wurtzite ZnO (P6_3mc), P_Zn defect, q = +3; r²SCAN (remark: such values missed their lab check, which had only other elements); Zn 2p binding-energy shift from the defect-free crystal in the initial-state approximation (average of 10 atoms 3.3 Å from the defect center): 1.59 eV